According to r²SCAN with HSE06 band edges, a H dopant on an O site in rutile O2Sn (μ_i = μ_i(pure element) for every species) (remark: not checked against measurements) has a defect formation energy at mid-gap of 2.68 eV and a favored charge state for the Fermi level at the gap center of 1 e. At the r²SCAN+rVV10 with HSE06 band edges level, a Ga dopant on a Hf site in 1T-HfS2 (μ_i = μ_i(pure element) for every species) (remark: not checked against measurements) shows a defect formation energy at mid-gap of 4.40 eV and a favored charge state for the Fermi level at the gap center of -1 e. At the HSE06 level, O on F's site in alpha-AlF3 in R-3c (with the pure elements as reservoirs) (remark: not checked against measurements) shows a defect formation energy at mid-gap of 3.78 eV, a favored charge state for the Fermi level at the gap center of -1 e, an E_f(q = +1, E_F = E_VBM) of 2.02 eV, an E_f(q = 0, E_F = E_VBM) of 3.86 eV and an E_f(q = -1, E_F = E_VBM) of 9.05 eV. According to rev-vdW-DF2 with HSE06 band edges, an Y dopant on a Ti site in tetragonal BaO3Ti (μ_i = μ_i(pure element) for every species) (remark: the perfect host is probably unstable at 0 K; not checked against measurements) has a defect formation energy at mid-gap of 0.93 eV and a favored charge state for the Fermi level at the gap center of -1 e. At the HSE06 level, Al on Zr's site in HfZrO4 in P-1 (an ordered alloy, with the pure elements as reservoirs) (remark: a hybrid suits this metal reservoir poorly; not checked against measurements) shows a defect formation energy at mid-gap of 3.70 eV, a favored charge state for the Fermi level at the gap center of -1 e, an E_f(q = +1, E_F = E_VBM) of 3.92 eV and an E_f(q = -1, E_F = E_VBM) of 6.43 eV. According to rev-vdW-DF2 with HSE06 band edges, interstitial Mo in α-Sb2Te3 (μ_i = μ_i(pure element) for every species) (remark: an unsure finite-size correction; a lower state may be missing; not checked against measurements) has a defect formation energy at mid-gap of 1.96 eV and a favored charge state for the Fermi level at the gap center of 0.00 e. According to rev-vdW-DF2 with HSE06 band edges, Al on Si's site in diamond cubic Si in Fd-3m (with the pure elements as reservoirs) (remark: not checked against measurements) has a defect formation energy at mid-gap of 0.76 eV and a favored charge state for the Fermi level at the gap center of -1 e. According to r²SCAN with HSE06 band edges, interstitial Ru in zincite (OZn) (μ_i = μ_i(pure element) for every species) (remark: a lower state may be missing; not checked against measurements) has a defect formation energy at mid-gap of 3.82 eV and a favored charge state for the Fermi level at the gap center of 2 e.